DFT results

Calculations on the (010) TiSi2 surface in Fddd (outer planes as cut: Ti/Si/Si/Ti at depths of 0.0/0.7/1.4/2.1 Å, axes: 4.8 × 8.3 × 8.5 Å) with RPBE//rev-vdW-DF2 (remark: not checked against measurements) yield a surface energy per unit area (at mid-range chemical potentials) of 2.3 J/m². Calculations on HfCl4 adsorbed on a full inhibitor layer of (dimethylamino)trimethylsilane (bound by SiMe3(NMe2) + H* → SiC3H9* + C2H7N; 2.5 per nm²), less one molecule per cell, on OH-terminated amorphous HfO2 (6.7 OH nm⁻²) (simulation cell cross-section 1.19 nm²) with r2SCAN+rVV10 (remark: one patch of a glass that a learned potential made) yield a minimum interatomic distance between Cl of the adsorbed molecule and Hf of the substrate surface of 2.69 Å, a minimum interatomic distance between Hf of the adsorbed molecule and O of the substrate surface of 2.03 Å, a Δz of the precursor's Hf from the undisturbed layer's top heavy atom, positive above it of -3.0 Å and a total Bader charge of the adsorbed molecule of -0.18 e. Calculations on hfac* + HCOOH* → Hhfac* + HCOO* on Ir(111) (Hhfac: hexafluoroacetylacetone (enol), hfac: hexafluoroacetylacetonate) with rev-vdW-DF2 (remark: not checked against measurements) yield a reaction energy with each species adsorbed separately of -0.65 eV. With r2SCAN-D4/SMD//B3LYP-D4 with no outer waters, we obtain for the aqueous equilibrium [Ti(OH)4(H2O)2] + C4H6O6 ⇌ [Ti(C4H4O6)(OH)2(H2O)2] + 2 H2O (ligand, in any protonation state: L-tartrate) (remark: not checked against measurements, and ωB97M-V/SMD's mean absolute error on binding constants is 8.1 log units) a log K value for the reaction at 25 °C of 10.9. With RPBE//rev-vdW-DF2, we obtain for Al(CH3)3Cl(ads) → Al(CH3)3(ads) + Cl(ads) on the Rh(111) surface (remark: this method puts whole depositions too far uphill; a pose with a barely broken bond is lower) a reaction energy with each species adsorbed separately of -0.80 eV. With PBE0-D3(BJ), we obtain for gaseous Ta(OH)3 a total dipole moment of 0.01 D, an E_HOMO of -4.44 eV, a theoretical ε_LUMO − ε_HOMO of 4.02 eV, a zero-point vibrational energy of 98.8 kJ mol⁻¹, a S°(298 K) of 348 J/(mol K) and a harmonic vibrational frequency of the most intense IR band of 3987 1/cm. Calculations on an excess Cu atom in non-crystalline CaMgSi2O6 (for q = +1, averaged over cells with only the lowest-energy site of each counted) with DFT-r2SCAN (remark: this method missed its lab check; a learned potential made the glass) yield a dNN of Cu of 1.83 Å. Calculations on an excess Mo atom in non-crystalline Ta2O5 (EF − E_VBM = Eg/2) with PBEsol on r2SCAN geometries (remark: not checked against measurements; a learned potential made the glass) yield a minimum-energy charge state q of 5 e. Calculations on vacancy-mediated migration of Co in TiC in Fm-3m (occupying the C lattice site, associated with a missing C atom) with DFT-r2SCAN yield a Bader charge on Co at the saddle point of -0.50 e, a magnetic moment of Co at the transition state of 0.57 μ_B, a transition-state relaxation volume of 14.4 Å³, a shortest Co–C separation in the transition-state geometry of 1.87 Å and a shortest Co–Ti separation in the transition-state geometry of 2.12 Å. With RPBE, we obtain for a C dangling bond back-bonded to three Si atoms near the interface of SiO2 on the polar (0001) and (000-1) faces of 4H-SiC (0.8 Å into the 4H-SiC from interface 2, the C face, (000-1), of 4H-SiC against SiO2, total charge 0, reaction: among the atoms of C• + HCl, a step that breaks Cl-H and forms Si-Cl and O-H) (remark: one path at one site in one model; not checked against measurements) an energy of the reaction-path starting point relative to the neutral dangling bond and HCl at infinite separation of 0.92 eV, a relative energy of the final state (zero: separated neutral dangling bond and HCl gas molecule) of 2.37 eV and a total-energy change from separated reactants to separated products of 3.47 eV. Calculations on Zn on Ga's site in β-Ga2O3 in C2/m (charge +1, spin 1, on the Ga site with 4 O at a mean 1.84 Å, about Cs symmetry, nucleus: Ga with 6 O at 1.92 to 2.06 Å, 2.04 Å from the atom with the most spin, mean of 2 alike) with DFT-HSE06 (remark: the sign means little, as η is near 1) yield a ⁶⁹Ga quadrupole coupling constant of 11.6 MHz and a η of 0.96. Calculations on gaseous AlH3(thf) (name: trihydrido(tetrahydrofuran)aluminium) with PBE0-D3(BJ)//ωB97X-D3(BJ) (remark: not checked against measurements; the ion is at best metastable) yield a VDE of the anionic complex of weakly interacting fragments of 1.36 eV.